Neutral Cuᵢ in trigonal Se (pure-element reservoirs, 27-atom supercell) was studied in PBE+D3(BJ), where its E_form equals 1.37 eV. Neutral V_Mg in MgAl₂O₄ spinel (pure-element reservoirs, 28-atom supercell) was studied in GGA-PBE (remark: doubtful: it includes the strain energy of another functional's geometry), where its E_form equals 8.61 eV. Within GGA-PBEsol, neutral V_Li in ferroelectric LiNbO₃ (pure-element reservoirs, 40-atom supercell) is found to have an E_form of 5.20 eV. Within SevenNet-l3i5 (machine-learned potential), neutral Al_Sc (site 1 of 2) in Sc₃Al₂N₅ (space group C2/m, monoclinic) (pure-element reservoirs, 30-atom supercell) is found to have an E_form of 1.64 eV. Neutral Nᵢ in ZnGeN₂ (space group P3m1, trigonal) (pure-element reservoirs, 36-atom supercell) was studied in GGA-PBEsol, where its E_form equals 3.18 eV. Within GGA-PBE, neutral V_Na in Na₂PtO₂ (space group Immm, orthorhombic) (referenced to the elemental phases, 35 atoms per supercell, biaxial ε∥ = -1.2% in (001)) is found to have an E_form of 1.69 eV. Within GGA-PBEsol, neutral V_H (site 2 of 4) in γ-AlH₃ (48-atom cell, Al-rich growth conditions) is found to have an E_form of 1.36 eV. A neutral O vacancy (next to 1 As) in Li6SbAsO8 (space group P2) (32-atom cell, from the pure elements) was studied in PBEsol+D3(BJ) (remark: doubtful: it includes the strain energy of another functional's geometry), where its E_form equals 3.53 eV. Neutral V_Ba in BaPbNb₂O₆ (space group P4/mmm, tetragonal) (pure-element reservoirs, 40-atom supercell) was studied in GGA-PBEsol (remark: doubtful), where its E_form equals 2.41 eV. Within GGA-PBEsol, neutral V_N in Ge₃N₄ (space group I4̄3d, cubic) (28-atom cell, Ge-rich growth conditions) (remark: doubtful: it includes the strain energy of another functional's geometry) is found to have an E_form of 2.28 eV. Within r²SCAN, a neutral H interstitial in NiIn2 (space group Fm-3m) (24-atom cell, Ni-rich) is found to have an E_form of 0.45 eV. Within SevenNet-0 (machine-learned potential), a neutral O vacancy (next to 1 Al and 2 Ta) in AlTaO4 (space group Pbcn) (48-atom cell, from the pure elements) is found to have an E_form of 4.92 eV. Neutral Si_Ni in CoNiSi₄ (space group Pmmn, orthorhombic) (pure-element reservoirs, 24-atom supercell) was studied in rSCAN (remark: doubtful: it includes the strain energy of another functional's geometry), where its E_form equals 3.55 eV. Within PW91, a neutral S-on-Si antisite in tetragonal SiS2 (space group I-42d) (24-atom cell, Si-rich) is found to have an E_form of 5.15 eV. Within MACE-MPA-0 (machine-learned potential), neutral S_Zr in a sheet of ZrS₂ (biaxially strained in plane by -0.75%, supercell of 36 atoms, sulfur-rich) is found to have an E_form of 1.82 eV. A neutral Se vacancy (site 2 of 4) in W3MoSe8 (space group P-6m2) (36-atom cell, from the pure elements) was studied in MACE-MPA-0+D3(BJ) (machine-learned potential), where its E_form equals 3.06 eV. A neutral Al vacancy in hcp Al (space group P63/mmc) (36-atom cell, from the pure elements) was studied in GGA-PBE (remark: doubtful: it includes the strain energy of another functional's geometry), where its E_form equals 0.66 eV. Measurements on Al (Fm-3m) find a vacancy formation energy of 65 kJ/mol. Within GGA-PBEsol, neutral P_Ga in Ga₂AlPAs₂ (space group I4̄m2, tetragonal) (pure-element reservoirs, 30-atom supercell) is found to have an E_form of 2.45 eV. Neutral V_Al (site 5 of 6) in Al₂AsSb (space group P1, triclinic) (pure-element reservoirs, 24-atom supercell) was studied in LDA (remark: doubtful: it includes the strain energy of another functional's geometry), where its E_form equals 2.84 eV. Within optB88-vdW, a neutral Ga interstitial in Ga2TeSe (space group P3m1) (48-atom cell, from the pure elements) (remark: doubtful: it includes the strain energy of another functional's geometry) is found to have an E_form of 1.58 eV. Within SCAN, a neutral Zr vacancy in ZrPtSSe3 (space group P3m1) (24-atom cell, from the pure elements) (remark: doubtful: it includes the strain energy of another functional's geometry) is found to have an E_form of 7.57 eV. Within GGA-PBEsol, neutral V_In in YScInN₃ (space group P3m1, trigonal) (pure-element reservoirs, 24-atom supercell) is found to have an E_form of 5.20 eV. Within GGA-PBEsol, neutral V_Si (site 1 of 2) in MgZnSi₂N₄ (space group Pc, monoclinic) (pure-element reservoirs, 32-atom supercell) is found to have an E_form of 11.72 eV. Within PET-OMat-S (machine-learned potential), neutral Cᵢ in rutile-type IrO₂ (24-atom cell, Ir-rich growth conditions) is found to have an E_form of 3.83 eV. Neutral V_Ge in rhombohedral GeSe (32-atom cell, Ge-rich growth conditions) was studied in GGA-PBEsol, where its E_form equals 0.74 eV. Neutral In_Al in CuPt-type InAlP₂ (pure-element reservoirs, 28-atom supercell) was studied in BLYP (remark: doubtful: it includes the strain energy of another functional's geometry), where its E_form equals 1.56 eV. A neutral B vacancy in RuB2 (space group Pmmn) (24-atom cell, Ru-rich) was studied in LAK (remark: doubtful: it includes the strain energy of another functional's geometry), where its E_form equals 0.66 eV. Within GGA-PBEsol, neutral Geᵢ in Mg₄GeSiO₈ (space group P3m1, trigonal) (pure-element reservoirs, 28-atom supercell) is found to have an E_form of 4.38 eV. Within LDA, neutral V_Cl in antiperovskite Na₃OCl (pure-element reservoirs, 40-atom supercell) is found to have an E_form of 4.55 eV. Within GGA-PBE, a neutral Pt vacancy in PtAgCu3 (space group R3m) (35-atom cell, from the pure elements) is found to have an E_form of 1.55 eV. Within r²SCAN, neutral Cᵢ in TiWAl₆ (space group P4/mmm, tetragonal) (pure-element reservoirs, 32-atom supercell) (remark: doubtful: it includes the strain energy of another functional's geometry) is found to have an E_form of 1.31 eV. Neutral V_Ir in CuIrAl (space group Pmmm, orthorhombic) (pure-element reservoirs, 24-atom supercell) was studied in GGA-PBE (remark: doubtful: it includes the strain energy of another functional's geometry), where its E_form equals 1.90 eV.